Simulation summary

crystal	system	functional	remark	lower limit of log10 of the uptake rate on F-covered TiN over that on HfO2 (250 °C)	lower limit of log10 of the uptake rate on F-covered TiN over that on HfO2 (400 °C)	lower limit of log10 of the uptake rate on F-covered TiN over that on HfO2 (550 °C)	upper limit of log10 of the uptake rate on F-covered TiN over that on HfO2 (250 °C)	upper limit of log10 of the uptake rate on F-covered TiN over that on HfO2 (400 °C)	upper limit of log10 of the uptake rate on F-covered TiN over that on HfO2 (550 °C)
TiN(111), with a full layer of F in the places of the next N versus amorphous HfO2 with 6.7 OH per nm²	initial uptake of MoO2Cl2 with no inhibitor, partial pressure of the precursor: 10 Pa	transition-state theory on optB88-vdW//r2SCAN+rVV10 (no better than guessing on published processes)	r2SCAN+rVV10 missed its lab check on sticking probabilities; first steps on ideal surfaces, not a film's selectivity; one patch of a glass that a learned potential made; the limits are for a further step that takes 1 s or no time; this approach missed its lab check on selectivity; uptake on F-covered TiN is rough	-6.6	-8.9	-10.3	-3.0	-3.4	-3.5